Calculated properties

* Nb₃Ta₁₀ in P1̄, neutral missing tantalum atom (next to 8 Ta), supercell size: 26 atoms: r2SCAN average outward breathing displacement of the defect's nearest neighbours -0.154 Å, displacement d_max of the most displaced host atom 0.188 Å
* GaZn₃Au₄Ba₂ in P4̄m2, neutral missing zinc atom (5-fold site), supercell size: 30 atoms: r2SCAN average outward breathing displacement of the defect's nearest neighbours -0.116 Å, displacement d_max of the most displaced host atom 0.305 Å
* Mo₃WSe₆Te₂ in P6̄m2, neutral missing selenium atom (site 3 of 3), supercell size: 36 atoms: r2SCAN+rVV10 average outward breathing displacement of the defect's nearest neighbours 0.016 Å, displacement d_max of the most displaced host atom 0.111 Å
* Sn₂CoY₆ in P31m, neutral missing tin atom, supercell size: 27 atoms: r2SCAN average outward breathing displacement of the defect's nearest neighbours 0.042 Å, displacement d_max of the most displaced host atom 0.340 Å